Q: What does HISS give for N_O defect near the interface between amorphous SiO₂ and the amorphous InGaZnO₄ beneath it (6.5 Å into the amorphous InGaZnO4 from interface 1) (remark: one site in one model; shallow levels aren't counted; includes a wider rearrangement of the stack; a lower state of another sort isn't counted; a more oxidized form may be more stable)?
A: The lowest-formation-energy charge state with the Fermi level at the valence band edge of amorphous InGaZnO₄ is 5 e and the q(EF = E_CBM), a-InGaZnO₄ is -1 e.

Q: What does HSE give for Mo_Al defect near the interface between amorphous Al₂O₃ and the amorphous InGaZnO₄ beneath it (0.6 Å into the amorphous Al2O3 from interface 2, at a site bonded to 4 O) (remark: one site in one model; shallow levels aren't counted; includes a wider rearrangement of the stack)?
A: The lowest-formation-energy charge state with the Fermi level at the valence band edge of amorphous InGaZnO₄ is 3 e and the q(EF = E_CBM), a-InGaZnO₄ is 2 e.